Computed values

* an extra N atom in amorphous Ta50Si20N30, mean over cells, most stable site half filled in equilibrium with ideal N2 gas: PBEsol on rescaled r²SCAN geometries (remark: not checked against measurements; the glass itself settled at a site, which makes this unsure; a learned potential made the glass) lg(p_gas/bar) at 25 °C -43.5, lg(p_gas/bar) at 100 °C -32.9, lg(p_gas/bar) at 400 °C -14.2
* additional Cl atom in a-TaC, mean over cells, most stable site half filled in equilibrium with ideal Cl2 gas: DFT-r2SCAN (remark: not checked against measurements; the glass itself settled at a site, which makes this unsure; a cell of the glass isn't fully settled; a most stable site has a host atom moved to another place, and a lower one may have been missed; a site's energy may be too low, if the glass itself settled; a learned potential made the glass) lg(p_gas/bar) at 25 °C -10.8, lg(p_gas/bar) at 100 °C -6.8, lg(p_gas/bar) at 400 °C 0.2
* additional Ar atom in a-Ta₄N₅, mean over cells, most stable site half filled in equilibrium with ideal Ar gas: PBEsol on rescaled r²SCAN geometries (remark: not checked against measurements; a most stable site has a host atom moved to another place, and a lower one may have been missed; a cell of the glass isn't fully settled; a learned potential made the glass) lg(p_gas/bar) at 25 °C 49.4, lg(p_gas/bar) at 100 °C 40.8, lg(p_gas/bar) at 400 °C 25.6
* additional Ar atom in a-Ta₂N, mean over cells, most stable site half filled in equilibrium with ideal Ar gas: DFT-r2SCAN (remark: not checked against measurements; the glass itself settled at a site, which makes this unsure; a most stable site has a host atom moved to another place, and a lower one may have been missed; a site's energy may be too low, if the glass itself settled; a learned potential made the glass) lg(p_gas/bar) at 25 °C 65.1, lg(p_gas/bar) at 100 °C 53.3, lg(p_gas/bar) at 400 °C 32.4
* additional O atom in a-TaB₂, mean over cells, most stable site half filled in equilibrium with ideal triplet O2 gas: DFT-r2SCAN (remark: not checked against measurements; a most stable site has a host atom moved to another place, and a lower one may have been missed; a learned potential made the glass) lg(p_gas/bar) at 25 °C -72.7, lg(p_gas/bar) at 100 °C -56.1, lg(p_gas/bar) at 400 °C -26.8
* additional N atom in a-TiN, mean over cells, most stable site half filled in equilibrium with ideal N2 gas: RPBE on rescaled r²SCAN geometries (remark: not checked against measurements; a most stable site has a host atom moved to another place, and a lower one may have been missed; a learned potential made the glass) lg(p_gas/bar) at 25 °C -46.4, lg(p_gas/bar) at 100 °C -35.3, lg(p_gas/bar) at 400 °C -15.6